{"formula": "MoO2Cl2(a) + BH2(a) → MoO2Cl(a) + BH2Cl(a) on a Mo(321) surface", "xc": "RPBE//rev-vdW-DF2", "remark": "only an estimate, as no saddle converged; further bonds break past the saddle", "activation energy E_a (reference: reactants adsorbed separately) [eV]": 1.56}
{"formula": "reaction Rh(EtCp)(cod)* + H* → Rh(cod)* + EtCpH* on Rh(111)", "case": "EtCpH: 1-ethylcyclopentadiene, cod: 1,5-cyclooctadiene", "xc": "RPBE//rev-vdW-DF2", "remark": "only an estimate, as no saddle converged; further bonds break past the saddle", "activation energy E_a (reference: reactants adsorbed separately) [eV]": 0.75}